Calculations on a (11-20)-oriented KO3Br surface in R3m (thickness t = 8.9 Å) with PBEsol yield an average distance from each atom to its closest neighbor of 1.890 angstrom, a film thickness t from the outermost nuclear positions of 7.870 angstrom and a minimum nearest-neighbour distance of 1.666 angstrom.

With PBEsol, we obtain for a (110)-oriented LiF surface (thickness t = 21.3 Å) an average distance from each atom to its closest neighbor of 1.968 angstrom, a film thickness t from the outermost nuclear positions of 19.76 angstrom and a minimum nearest-neighbour distance of 1.874 angstrom.

With PBEsol, we obtain for a (11-20)-oriented Al4PAs2Sb surface in R3m (thickness t = 8.1 Å) an average distance from each atom to its closest neighbor of 2.434 angstrom, a film thickness t from the outermost nuclear positions of 7.333 angstrom and a minimum nearest-neighbour distance of 2.327 angstrom.

Calculations on a (001)-oriented Al5Cd surface in P2/m (thickness t = 21.6 Å) with PBE yield an average distance from each atom to its closest neighbor of 2.868 angstrom, a film thickness t from the outermost nuclear positions of 19.49 angstrom and a minimum nearest-neighbour distance of 2.821 angstrom.

With PBE, we obtain for the (001) surface of MnS2 in Pa-3 (5.5 Å film) an average distance from each atom to its closest neighbor of 2.241 angstrom, a film thickness t from the outermost nuclear positions of 4.333 angstrom and a minimum nearest-neighbour distance of 2.232 angstrom.

With PBE, we obtain for the (0001) surface of Mg3Cd in P63/mmc (12.7 Å film) an average distance from each atom to its closest neighbor of 3.128 angstrom, a film thickness t from the outermost nuclear positions of 10.46 angstrom and a minimum nearest-neighbour distance of 3.119 angstrom.

With PBE, we obtain for the (11-20) surface of TaP in P-6m2 (10.0 Å film) an average distance from each atom to its closest neighbor of 2.505 angstrom, a film thickness t from the outermost nuclear positions of 8.474 angstrom and a minimum nearest-neighbour distance of 2.468 angstrom.

Calculations on the (100) surface of rutile TiO2 in P42/mnm (11.5 Å film) with r2SCAN yield an average distance from each atom to its closest neighbor of 1.883 angstrom, a film thickness t from the outermost nuclear positions of 11.11 angstrom and a minimum nearest-neighbour distance of 1.844 angstrom.

With PBEsol, we obtain for a (001)-oriented monoclinic TaLaO4 surface in P21/c (thickness t = 11.5 Å) an average distance from each atom to its closest neighbor of 1.989 angstrom, a film thickness t from the outermost nuclear positions of 10.73 angstrom and a minimum nearest-neighbour distance of 1.846 angstrom.

With PBE, we obtain for a (001)-oriented Al2Ga2SiO8 surface in C2/m (thickness t = 15.0 Å) an average distance from each atom to its closest neighbor of 1.815 angstrom, a film thickness t from the outermost nuclear positions of 14.41 angstrom and a minimum nearest-neighbour distance of 1.750 angstrom.

With r²SCAN+rVV10, we obtain for a 2D sheet of Ge2Sb4SeTe7 in Cm (2-layer) an average distance from each atom to its closest neighbor of 2.936 angstrom, a distance between the outermost atomic planes of 25.04 angstrom and a mean interlayer d-spacing of 14.03 angstrom.

Calculations on the (110) surface of Nb2Cr2CN in P4mm (4.3 Å film) with PBEsol (remark: doubtful) yield an average distance from each atom to its closest neighbor of 2.029 angstrom, a film thickness t from the outermost nuclear positions of 2.505 angstrom and a minimum nearest-neighbour distance of 1.963 angstrom.